Calculated properties

SrAg(HF2)F4 [P-1, triclinic] / hybrid DFT (HSE06) / calculated band gap: 3.94 eV
SrCoTeO6 [C2] / hybrid DFT (HSE06) / calculated band gap: 3.09 eV
Ba2Rh5B4 [Fmmm, orthorhombic] / DFT (r2SCAN) / calculated band gap: 0.00 eV
C5H4AgN5O4 [P2_1/c, monoclinic] / r2SCAN+rVV10 / calculated band gap: 2.49 eV